Calculated properties

## thermal ALD of Ni on Ni(111) from Ni(CO)4, then O3, doses: 10 Pa for 2 s then 100 Pa for 10 s, with 5 s purges
a mean-field microkinetic model on optB88-vdW//rev-vdW-DF2 (worse than guessing on published processes) results
remark: this model missed its lab check; the growth of metal is probably false, as such processes give oxides; the model has no sink for the precursor's carbon, so any that stays limits growth; saturation is unsure, as dense layers rebuild the surface; unlimited, CVD-like growth from an endless supply of gas, with solid C favoured
net Ni growth per cycle (300 °C): 160000 atoms/nm²
net Ni growth per cycle (400 °C): 160000 atoms/nm²